[LAK] L21 AlNi₂Sc (remark: not checked against measurements): SF, summed over both spins = 33.7 Å⁻², ⟨vF⟩ = 5.16 ×10⁵ m/s, g(EF), electronic density of states per atom at the Fermi level = 0.556 states/(eV atom)
[ωB97M-V//ωB97X-D3(BJ)] gas-phase dissociative ionization e⁻ + Fe(OH)(Me-amd) → Fe(Me-amd)⁺ + OH + 2 e⁻, Me-amd: N,N'-dimethylacetamidinato (remark: not checked against measurements): 0 K thermochemical limit for the reaction = 10.57 eV
[scalar-relativistic ωB97M-V] isolated Ca⁰–Pb⁰ atom pair, lowest electronic state found, relative to the separated-atom limit (remark: not checked against measurements; lacks spin-orbit coupling, which matters here): energy relative to the separated atoms at R = 1.6 Å = 21.01 eV, energy relative to the separated atoms at R = 1.8 Å = 10.34 eV, energy relative to the separated atoms at R = 2 Å = 5.207 eV, energy relative to the separated atoms at R = 2.2 Å = 2.417 eV, energy relative to the separated atoms at R = 2.4 Å = 0.569 eV, energy relative to the separated atoms at R = 2.6 Å = -0.381 eV
[LAK ΔSCF on r²SCAN geometries] amorphous Al₂O₃ sandwiched between Mo(110) electrodes with 6.2 additional O atoms/nm², Mo atom (bonded to 11 Mo at 2.52 to 3.18 Å; bonded to the added Mo; in the electrode's outer plane) at Mo on Al's site (1.9 Å into the amorphous Al2O3 from the electrode's outer plane) in a stack (remark: atoms' shifts narrowly missed their lab check; one small model of the interface; the stack has a lower, rebuilt form; includes a wider rearrangement of the stack): Mo 3d5/2 core-level binding energy referenced to EF and calibrated against one experimental peak = 227.79 eV, ΔEB(Mo 3d) relative to the electrode-interior average without the defect = -0.33 eV